First-principles data

TaPdNiTe3, V_Te^× defect (next to 3 Pd and 1 Ta) in a sheet, 36-atom cell, chemical potentials of the pure elements by AM05 (remark: doubtful: it includes the strain energy of another functional's geometry) => defect formation energy 1.93 eV
BaAuGa [P213, no. 198] by PET-OMAD-S (machine-learned potential) (remark: without LO-TO splitting) => top zone-centre optical mode 204 cm-1
YSn3, (111) thin film, ≈11 Å thick, Sn → Ga substitution at the outermost Sn sites by AM05 => electron work function 3.51 eV
In3Al3PAs5 [Pm], Si substituting for As (site 3 of 5), 1 in 10 by DFT (r2SCAN) => lattice parameter a 7.112 angstrom, cell parameter along the b axis 4.121 angstrom, lattice parameter c 10.25 angstrom, average bond length at the dopant site (4 nearest neighbors) 2.533 angstrom, relative change in volume per atom -0.270 %
CdZn6S7 [R3m, no. 160], Hg_Zn defect (site 2 of 6), sublattice concentration 1/18 by hybrid DFT (HSE06) (remark: doubtful: it includes the strain energy of another functional's geometry) => substitution energy 1.52 eV
TiSnS2Se2 [Imm2], (110) surface, 15.3 Å film by DFT (PBEsol) => EA 5.55 eV
NbIr8 [I4/mmm, no. 139] by hybrid DFT (HSE06) => DOS near EF (about ±0.2 eV) 0.635 states/eV per atom
HgGa4Sb4Te(11-20) [R3m, no. 160], slab thickness = 8.7 Å by optPBE-vdW => IP 4.82 eV
TaW2S6 [Cm, no. 8], N_S defect (site 1 of 6), sublattice concentration 1/30 by DFT (LDA) (remark: doubtful: the average over energy may be far from the value at the Fermi level itself, and can even change the other way) => DOS near EF (about ±0.4 eV) 0.317 states/eV per atom
TiV3C2P2(11-20) [P3m1, no. 156], slab thickness = 7.6 Å by DFT (LDA) => electron work function 4.72 eV
SiO2 [P6322], Nb substituting for Si, 1 in 12 by SCAN+rVV10 (remark: doubtful: it includes the strain energy of another functional's geometry) => substitution energy 2.89 eV
CsAlSe2(100) [C2/c, no. 15], slab thickness = 10.6 Å by hybrid DFT (HSE06) => IP 5.29 eV
Hf3S2SeTe3 [P31m, no. 157] by rVV10 => volume per atom 27.6 Å3/atom
Ba2VN3 [Cmcm, no. 63], Vac_Ba^× defect, 36-atom simulation cell by DFT (r2SCAN) => total spin moment per cell 2 Bohr magnetons, largest local spin magnetic moment μ_spin 0.344 Bohr magnetons
Sc2GaAl3N6 [P4mm, no. 99], Ca_Sc defect (site 1 of 2), sublattice concentration 1/8 by DFT (r2SCAN) => substitution energy 4.49 eV
FePt2Ni8(100) [C2/m, no. 12], slab thickness = 12.3 Å by DFT (r2SCAN) => electron work function 4.82 eV
LaPdAg2In4(10-10) [R-3m, no. 166], slab thickness = 6.7 Å by r²SCAN+SOC => electron work function 3.99 eV
CsKI2O6 [Pm, no. 6] by DFT (PBEsol) => mh* (harmonic average over directions) 0.624 m0, shear modulus (VRH average) 14.99 GPa, polycrystalline Young's modulus (Hill) 37.57 GPa, Γ-point frequency of the computational cell's topmost phonon branch 763.5 cm-1, isotropic Poisson ratio (VRH) 0.253, isotropic aggregate VP 3.094 km/s
Ag2BrCl3 [Pm], sheet, 3 layers by v2-sregTM (remark: doubtful) => electron work function 6.88 eV
YScAg4(100) [Cmmm, no. 65], slab thickness = 7.6 Å by hybrid DFT (HSE06) => calculated Eg 0.00 eV
Cr4AlTe8 [F-43m] by MACE-MPA-0 (machine-learned potential) => lowest zone-centre optic mode frequency (negative when imaginary) 54.80 cm-1
Hf3Cu2Al7 [R-3m, no. 166] by r²SCAN+SOC => DOS near EF (about ±0.4 eV) 0.328 states/eV per atom
Ca4Cu [P-421c, no. 114] by hybrid DFT (HSE06) => formation enthalpy 0.02 eV per atom
CsI4 [P21/c, no. 14] by PET-MAD-S 1.6 (machine-learned potential) => volume per atom 48.5 Å3/atom